Simulation summary

According to r2SCAN meta-GGA, Cr1 Sb2 in C2/c, No. 15 has an average energy of a set of vacancies of 1.15 eV.